Within r²SCAN, non-crystalline Zr0.64La0.16Al0.12Si0.08O0.84N0.68 (remark: a learned potential made the glass) is found to have an ε(0) of 24.3.

amorphous Zn77Si23 oxide was studied in r²SCAN (remark: a learned potential made the glass), where its ε(0) equals 9.96.

non-crystalline SiO2-B2O3-P2O5 (molar ratio 83:14:2.9) was studied in r²SCAN (remark: a learned potential made the glass), where its ε(0) equals 3.69.

a-Si14.5Al11.2Hf10.5O57.4N6.4 was studied in r²SCAN (remark: a learned potential made the glass), where its ε(0) equals 9.53.